EAM (force field) predicts that Co2FeMg (No. 225) has a volume of 14 Å³ per atom.

SevenNet-l3i5 (machine-learned potential) predicts that RuIrCuPt (No. 99) has a volume of 14 Å³ per atom.

DFT-PBE gives ordered GaP0.25As0.75 (No. 38) a volume of 23 Å³ per atom.

SevenNet-l3i5 (machine-learned potential) predicts that Pb2SbTaS6 (No. 12) has a volume of 25 Å³ per atom.